Simulation summary

When the gas-phase dissociative electron attachment e⁻ + PH2(SH) → PH(SH)⁻ + H is calculated with PBE0-D3(BJ)//ωB97X-D3(BJ) (remark: not checked against measurements), the thermodynamic threshold (T = 0 K) is 1.82 eV.

When the gas-phase dissociative electron attachment e⁻ + GeMe2(CF3) → GeMe2⁻ + CF3 is calculated with B2GP-PLYP-D3(BJ)//ωB97X-D3(BJ) (remark: not checked against measurements), the thermodynamic threshold (T = 0 K) is 1.62 eV.